Simulation summary

bare (0001) surface of α-Al2O3, etch step CHF3(g) → CF2 (near the surface, with no covalent bond to it) + F (on 1 Al) + H (on 1 O) (CHF3 breaking its C-F bond), 1.37 nm² cell | transition-state theory on RPBE//r²SCAN+rVV10 (remark: not checked against measurements) | lg(r/s⁻¹) per free surface site at 250 °C, starting from the gas at a pressure of 1 Torr: -1.2 | lg(r/s⁻¹) per free surface site at 600 °C, starting from the gas at a pressure of 1 Torr: 0.2 | common logarithm of the elementary-step rate constant in s⁻¹ at 25 °C, referenced to the adsorbed state: 5.9 | common logarithm of the elementary-step rate constant in s⁻¹ at 250 °C, referenced to the adsorbed state: 8.7
a free-standing (110) film of 5 cation layers cut from polar orthorhombic (Pmn21) HfO2, indexed on a 3.4 × 5.1 × 3.8 Å cell, with 2 H2O taken up on each face per 47 Å² cell | r²SCAN+rVV10 (remark: not checked against measurements) | energy with respect to the bulk monoclinic (P21/c) phase and isolated H2O at 0 K: 267.5 meV per cation | total energy of the corresponding bulk phase relative to the bulk m-phase (P21/c): 109.9 meV per cation
beta-Si3N4 (space group P63/m, hexagonal), B_Si–B_Si center, charge -1, spin 1/2, about Cs symmetry, nucleus: B with 4 N at 1.56 to 1.73 Å, part of the defect, 1.73 Å from the atom with the most spin | DFT-HSE06 (remark: in a test radical the isotropic part was over 25% off the all-electron value) | isotropic ¹¹B hyperfine coupling constant: -16.8 MHz | ¹¹B anisotropic hyperfine constant b (A∥ = a + 2b): 1.84 MHz
amorphous SiO2 with one OH group to six Si (modelled as Si36O75H6), reaction Si-O + H2O → Si-OH + H-O of one molecule with one Si-O bond, at one 1.63 Å bond picked for a low transition state, with the attacked Si bonded to 4 O, and the leaving O to 2 Si at an angle of 138° to the bond | rev-vdW-DF2 on r²SCAN+rVV10 geometries (remark: not checked against measurements; the glass is a bond-switching model) | energy of the molecular precursor state relative to the gas-phase molecule plus the empty glass: -0.33 eV
α-quartz SiO2, B_Si–C_Si center, charge 0, C1 symmetry, local vibrational mode: the 3rd highest of 6 | DFT-r2SCAN (remark: its lab check passed, but had no case like this) | ω_harm: 1341 cm^-1 | harmonic local-mode frequency with boron-10 substituted for the defect's boron-11 atom: 1376 cm^-1
gaseous (SiH3)2O, name: disiloxane | CCSD(T)//ωB97X-D3(BJ) (remark: not checked against measurements) | VIE: 11.40 eV | adiabatic ionization energy: 10.82 eV
Si dangling bond with one Ge, one O and one Si neighbour near the interface of HfO2/SiO2 on (001)-oriented Si0.5Ge0.5 strained to Si, 0.4 Å into the Si0.5Ge0.5 from interface 4, the lower (001) face of Si0.5Ge0.5 against SiO2, total charge 0, reaction: Si• + H2 → Si-H + H | DFT-HSE06 (remark: one path at one site in one model; the released atom ends up bonded, not free; this method missed its lab check) | energy of the reaction-path starting point relative to the neutral dangling bond and H2 at infinite separation: -0.11 eV | saddle-point energy relative to the neutral dangling bond and H2 at infinite separation: 0.89 eV | reaction energy referenced to isolated reactants, with the products fully separated: 0.89 eV
amorphous InGaZnO4 of low density (5.53 g/cm³), In atom (bonded to 5 O; 3.93 Å from the defect) at an O vacancy (charge +2; the missing O was bonded to 3 Ga and 1 Zn; nearest metals Ga at 2.1 Å, Zn at 2.3 Å, Ga at 2.4 Å, Ga at 2.4 Å and Ga at 3.1 Å) | DFT-r2SCAN (remark: such values missed their lab check, which had only other elements; a learned potential made the glass) | C_Q(¹¹⁵In): 79 MHz | asymmetry parameter η of the electric field gradient tensor: 0.62
Rh (space group Fm-3m), Ga on Rh's site at the coherent twin boundary on (111) | PBEsol on r²SCAN geometries (remark: not checked against measurements) | segregation energy at the site closest to the fault plane (negative = bound): -0.076 eV | segregation energy at the lowest-energy site near the fault (negative = bound): -0.056 eV
amorphous In-Ga oxide (In:Ga = 1:2), O atom (bonded to 3 Ga; 2.52 Å from the defect) at interstitial H (charge -1; as H on metal; nearest metals Ga at 1.5 Å, Ga at 2.1 Å, In at 2.8 Å, Ga at 2.8 Å and In at 2.9 Å) | DFT-r2SCAN (remark: such values missed their lab check; a learned potential made the glass; usually not the lowest form at this charge) | ¹⁷O NMR quadrupolar coupling parameter C_Q: 5.00 MHz | asymmetry parameter η of the electric field gradient tensor: 0.47
amorphous In-Ga oxide (In:Ga = 1:5), O atom (neighbours Ga at 1.78 Å (which has 3 O), In at 2.09 Å (6 O), In at 2.19 Å (6 O); 3.19 Å from the defect) at an O vacancy holding one H (charge 0; as H on metal; the missing O was bonded to 1 In and 2 Ga; nearest metals In at 1.9 Å, Ga at 2.0 Å, Ga at 2.3 Å, Ga at 3.2 Å and Ga at 3.6 Å) | HSE06 on r²SCAN geometries (remark: a learned potential made the glass; this form is never the stable one in HSE06) | l = 0 component of the spin population in the atom's PAW augmentation sphere: 0.002 electrons | p-orbital spin population in the atom's PAW sphere: 0.042 electrons
Si-I, Zn_Si–F_i center, charge +1, spin 1, about Cs symmetry, nucleus: Si with 3 Si at 2.32 to 2.34 Å and 1 Zn at 2.44 Å, with the most spin | r²SCAN on HSE06 geometries (remark: the ground state is unsure; not fully relaxed; sensitive to the k-mesh) | N↑ − N↓ in the atom's Voronoi cell: 0.212 electrons
HF adsorbed on bare 4H-SiC(11-20), coverage 0.93 per nm², reacted: split into F (on Si) and H (on C), 1 F-H bond opened | r²SCAN+rVV10 | Σq_Bader over the original adsorbate atoms: -0.84 e | change in vacuum level on adsorption: 0.04 eV
the reaction MoI4* + SiCl3* → MoI3* + SiCl3I* on Si-terminated Mo3Si(110) | harmonic transition-state theory on optB88-vdW//rev-vdW-DF2 (remark: the same calculation in rev-vdW-DF2 missed its lab check on barriers) | log10 of the forward rate constant in s⁻¹ at 200 °C, per site at unit coverages: 5.4 | log10 of the forward rate constant in s⁻¹ at 300 °C, per site at unit coverages: 6.7 | log10 of the forward rate constant in s⁻¹ at 400 °C, per site at unit coverages: 7.6
amorphous In-Ga-Zn oxide (In:Ga:Zn = 1:3:2), O atom (bonded to 1 In, 1 Ga and 2 Zn; 2.84 Å from the defect) at interstitial H (charge -1; as a hydroxyl; nearest metals Ga at 2.4 Å, Zn at 2.6 Å, In at 3.0 Å, Ga at 3.1 Å and Zn at 3.3 Å) | LAK on r²SCAN geometries (remark: such values missed their lab check; a learned potential made the glass; metals trap two of the electrons, and in HSE06 such forms are almost never as stable as charge +1; includes a lasting rearrangement of the glass) | ¹⁷O NMR quadrupolar coupling parameter C_Q: 1.77 MHz
B4 ZnO, point defect Mn_Zn, in the growth that favours it most, with chemical potentials relative to the elements of -0.78 eV for Mn and -0.1 eV for Zn | r²SCAN with HSE06 band edges (remark: not checked against measurements) | formation energy (charge +2, Fermi level at VBM): -1.98 eV | formation energy (charge +1, Fermi level at VBM): -1.32 eV | formation energy (charge 0, Fermi level at VBM): 0.09 eV | energy of defect formation with the Fermi level at the gap centre: -0.05 eV
rock-salt MgO, point defect Pd_Mg, in its lowest form at each charge | DD-r²SCAN (remark: the supercell may bias an open shell's anisotropy; not checked against measurements) | slope of the defect formation energy versus biaxial strain in the (001) plane (tensile positive) for charge state 0: -89 meV/% | strain derivative of the defect formation energy under uniaxial tension along [110], charge state 0: -42 meV/%
dissociation of adsorbed CHCHO into adsorbed C2H2 and O on Ni(111) | optB88-vdW//rev-vdW-DF2 (remark: not checked against measurements) | ΔrE for separately adsorbed species: -0.66 eV
Cl-terminated Si0.75Ge0.25(001)-(2×1) at the in-plane lattice parameter of Si (−1.0% strain), reaction H(g) + Cl* → HCl(g) (abstraction by a radical) at a surface Si atom, 2.36 nm² cell | r²SCAN+rVV10 (remark: one random arrangement of the alloy) | zero-point vibrational energy (ZPVE) correction to the barrier height, measured from the adsorbed state: -0.01 eV | zero-point energy correction to the transition-state energy relative to the separated reactants: 0.02 eV | ZPE(adsorbed state before reaction) − ZPE(separated reactants): 0.03 eV | change in zero-point energy from the separated reactants to the separated products: 0.14 eV
InAs (F-43m) with Sn on 3.7% of the In sites (6.6×10²⁰ cm⁻³), periodic array of neutral dopants, at the undoped r2SCAN+rVV10 lattice, no spin-orbit coupling | LAK on r²SCAN geometries (remark: the same calculation in HSE06 missed its lab check; the band is ill-defined at some k-points; the sampled k-points may miss some valleys) | electron optical effective mass: 0.255 m_0 | unscreened plasma energy ħω_p: 1.89 eV
a shorted capacitor of polar (Pca21) Hf0.5Zr0.5O2 (001) between Mo(110) electrodes, 8 cation planes thick, ordered alloy, bcc Mo strained to fit the film, abrupt single-domain model, polarization counted from cubic fluorite, with La in place of all the outermost cations and 1/2 O removed for each outermost cation at its top interface, polarized away from the top interface, planes counted from the interface that the polarization points away from | r²SCAN+rVV10 (remark: not checked against measurements) | Fermi-level density of states of cation layer 1: 0.075 per eV per cation | Fermi-level density of states of cation layer 2: 0.0025 per eV per cation | Fermi-level density of states of cation layer 3: 0.00020 per eV per cation | Fermi-level density of states of cation layer 4: 2.1e-05 per eV per cation | Fermi-level density of states of cation layer 5: 4.4e-05 per eV per cation | Fermi-level density of states of cation layer 6: 0.00058 per eV per cation
Co(C2H5)Cl on Al/Co-terminated CoAl(110) | optB88-vdW//rev-vdW-DF2 (remark: the same calculation in rev-vdW-DF2 missed its lab check; the program warned about an electronic state) | reaction energy to form it from solid cobalt and gaseous CH4, HCl and H2: 0.58 eV
gaseous ZrCl(NMe2)⁺, doublet, cation of: chloro(dimethylamido)zirconium | ωB97X-D3(BJ) | Hirshfeld charge of the zirconium atom: 0.94 e | Hirshfeld charge of the chlorine atom: -0.09 e | q_Hirshfeld(NMe2): 0.15 e | Hirshfeld ρs(Zr): 0.98 | Hirshfeld ρs(Cl): 0.01 | NMe2 Hirshfeld spin population: 0.00
Al3Ti (space group I4/mmm, tetragonal), 0.2 at.% excess Ti, D022 structure | RPBE + dilute-defect thermodynamics (remark: the same calculation in r2SCAN missed its lab check on diffusion in compounds) | effective activation energy for Ti interstitial-mediated diffusion in the basal plane at 300 °C (formation + migration): 4.05 eV
ZrO2 (Pca2₁) doped with Ge at 6.25% of the cation sublattice, (001) film at 0% biaxial strain, one quasi-random Zr30Ge2O64 cell, uniform polarization reversal through the tetragonal structure | DFT-PBEsol (remark: not checked against measurements) | energy barrier to polarisation reversal, ΔEb: 23.3 meV per formula unit | energy difference between the reversed and initial states at fixed dopant positions: 9.5 meV per formula unit | c-axis spontaneous polarization, half the polarization change on switching: 45.0 μC/cm2
an extra Zn atom in amorphous Al3O3N, mean over cells' lowest sites | r²SCAN+rVV10 on r²SCAN geometries (remark: not checked against measurements; a learned potential made the glass) | (2+/0) CTL above the VBM: 2.27 eV
polar dissociation of an isolated RuOI2 molecule to RuI2⁺ and O⁻ by electron impact | CCSD(T)//ωB97X-D3(BJ) (remark: not checked against measurements; some of this molecule's thresholds have a large triples correction; a ground state's spin is unsure) | reaction threshold energy from thermochemistry at 0 K: 12.00 eV
Cp adlayer on Si-terminated CoSi2(111), 1.12 nm² cell | rev-vdW-DF2 (remark: not checked against measurements; lies above a mixture of thinner and denser layers in rev-vdW-DF2; the thin slab's top layer has slid) | average formation energy per adsorbed species at 4.5 per square nanometre, relative to CH4 and H2 in the gas phase: 5.93 eV
Si/Ru(10-15) adlayer system with atomic Si, 1.35 nm² cell | r²SCAN+rVV10//rev-vdW-DF2 (remark: at best metastable in rev-vdW-DF2) | average formation energy per adsorbed species at 23.6 per square nanometre, relative to SiH4 and H2 in the gas phase: -0.61 eV
gaseous SnH2Me, name: dihydrido(methyl)tin | ωB97M-V//ωB97X-D3(BJ) (remark: not checked against measurements) | VIE: 7.88 eV | adiabatic ionization energy: 7.07 eV | vertical electron affinity: 1.09 eV | electron affinity E(optimized neutral) − E(optimized anion): 1.70 eV | vertical detachment energy of the anion: 2.13 eV
decomposition of adsorbed SiOC(CF3)(CHC(CF3)(O)) to adsorbed hexafluoroacetylacetonate and an adsorbed silicon atom on Cu(111), hfac: hexafluoroacetylacetonate | rev-vdW-DF2 (remark: not checked against measurements) | ΔrE for separately adsorbed species: 0.40 eV
gas-phase reaction HfCpCl3 + Si(OH)(CH3)(OSiH3)2 → Hf(OSi(CH3)(OSiH3)2)CpCl2 + HCl, second reactant: a molecular model of a silanol beside a methyl; surface modeled: a low-k organosilicate | ωB97M-V//ωB97X-D3(BJ) | κ_Eck at 100 °C for the highest-lying TS: 1 | κ_Eck at 200 °C for the highest-lying TS: 1 | κ_Eck at 300 °C for the highest-lying TS: 1 | κ_Eck at 400 °C for the highest-lying TS: 1